Computed values

cubic lithium tetrathiophosphate (Li$_{3}$PS$_{4}$) in P$\bar{4}$3m, #215, temperature: 300; PET-MAD, anharmonic (SCPH), on a structure that the potential relaxed and DFT didn't; MLIP-based SCPH lowest static phonon frequency of the superlattice at room temperature: 30 cm⁻¹; static ω of the softest cell-doubling phonon (T = 300 K, SCPH, ML potential): 30 cm⁻¹; SCPH anharmonicity score at room temperature computed with a machine-learned interatomic potential: 0.26; vibrational free energy at room temperature from SCPH with a machine-learned potential: 13.4 meV/atom; onset temperature of phonon stability (SCPH, ML potential): 0.0 K
cubic silver bismuth sulphide (AgBiS$_{2}$) in Fd$\bar{3}$m, #227, temperature: 300; PET-OMAD, anharmonic (SCPH) (on a structure that the potential relaxed and DFT didn't); MLIP-based SCPH lowest static phonon frequency of the superlattice at room temperature: 27 cm⁻¹; static ω of the softest cell-doubling phonon (T = 300 K, SCPH, ML potential): 27 cm⁻¹; SCPH anharmonicity score at room temperature computed with a machine-learned interatomic potential: 0.40; vibrational free energy at room temperature from SCPH with a machine-learned potential: -52.2 meV/atom; onset temperature of phonon stability (SCPH, ML potential): 0.0 K
orthorhombic CsKPt$_{3}$Se$_{4}$ in Fmm2, #42, temperature: 300; PET-OMAD, anharmonic (SCPH), on a structure that the potential relaxed and DFT didn't; MLIP-based SCPH lowest static phonon frequency of the superlattice at room temperature: 10 cm⁻¹; static ω of the softest cell-doubling phonon (T = 300 K, SCPH, ML potential): 10 cm⁻¹; lowest static optical phonon frequency at Γ, if that mode is polar (SCPH, ML potential, 300 K): 46 cm⁻¹; SCPH anharmonicity score at room temperature computed with a machine-learned interatomic potential: 0.23; vibrational free energy at room temperature from SCPH with a machine-learned potential: -54.5 meV/atom; onset temperature of phonon stability (SCPH, ML potential): 0.0 K
hexagonal TlSrIO$_{6}$ in P$\bar{6}$c2, #188, temperature: 300; PET-OMAD, anharmonic (SCPH) (on a structure that the potential relaxed and DFT didn't); MLIP-based SCPH lowest static phonon frequency of the superlattice at room temperature: 26 cm⁻¹; static ω of the softest cell-doubling phonon (T = 300 K, SCPH, ML potential): 26 cm⁻¹; SCPH anharmonicity score at room temperature computed with a machine-learned interatomic potential: 0.23; vibrational free energy at room temperature from SCPH with a machine-learned potential: 21.3 meV/atom; onset temperature of phonon stability (SCPH, ML potential): 0.0 K
orthorhombic CaSn in Cmcm, #63, temperature: 300; PET-MAD, anharmonic (SCPH), on a structure that the potential relaxed and DFT didn't; MLIP-based SCPH lowest static phonon frequency of the superlattice at room temperature: 24 cm⁻¹; static ω of the softest cell-doubling phonon (T = 300 K, SCPH, ML potential): 34 cm⁻¹; anharmonicity measure σ including zero-point motion at room temperature from SCPH with a machine-learned potential: 0.21; vibrational free energy at room temperature from SCPH with a machine-learned potential: -44.0 meV/atom; onset temperature of phonon stability (SCPH, ML potential): 0.0 K; lattice anharmonicity σ at room temperature (SCPH with a machine-learned force field, zero-point effects omitted): 0.21
orthorhombic ordered Cs$_{0.2}$K$_{0.8}$Br in Immm, #71, temperature: 300; PET-OMAD, anharmonic (SCPH) (on a structure that the potential relaxed and DFT didn't); MLIP-based SCPH lowest static phonon frequency of the superlattice at room temperature: 8 cm⁻¹; static ω of the softest cell-doubling phonon (T = 300 K, SCPH, ML potential): 15 cm⁻¹; lowest static optical phonon frequency at Γ, if that mode is polar (SCPH, ML potential, 300 K): 29 cm⁻¹; SCPH anharmonicity score at room temperature computed with a machine-learned interatomic potential: 0.44; vibrational free energy at room temperature from SCPH with a machine-learned potential: -82.1 meV/atom; onset temperature of phonon stability (SCPH, ML potential): 0.0 K
monoclinic Bi$_{2}$Ni$_{5}$O$_{12}$ in C2/m, #12, temperature: 300; PET-OMat, anharmonic (SCPH) (on a structure that the potential relaxed and DFT didn't); MLIP-based SCPH lowest static phonon frequency of the superlattice at room temperature: 51 cm⁻¹; static ω of the softest cell-doubling phonon (T = 300 K, SCPH, ML potential): 56 cm⁻¹; SCPH anharmonicity score at room temperature computed with a machine-learned interatomic potential: 0.25; vibrational free energy at room temperature from SCPH with a machine-learned potential: 34.3 meV/atom; onset temperature of phonon stability (SCPH, ML potential): 0.0 K
monoclinic BiMoI$_{4}$Br$_{2}$ in C2, #5, temperature: 300; PET-OMat, anharmonic (SCPH), on a structure that the potential relaxed and DFT didn't; MLIP-based SCPH lowest static phonon frequency of the superlattice at room temperature: 6 cm⁻¹; static ω of the softest cell-doubling phonon (T = 300 K, SCPH, ML potential): 6 cm⁻¹; lowest static optical phonon frequency at Γ, if that mode is polar (SCPH, ML potential, 300 K): 17 cm⁻¹; anharmonicity measure σ including zero-point motion at room temperature from SCPH with a machine-learned potential: 0.28; vibrational free energy at room temperature from SCPH with a machine-learned potential: -80.3 meV/atom